Calculated properties

| crystal | symmetry | case | functional | result |
|---|---|---|---|---|
| monoclinic Ge₇Si₃ | Cm | substitutional In on the Si site (site 3 of 3), 1 out of 9 | PET-OMAD-S (machine-learned potential) | substitution energy 0.55 eV |
| rhombohedral Al₂CS | R3m | - | PET-MAD-S 1.6 (machine-learned potential) | ΔHf -0.04 eV per atom |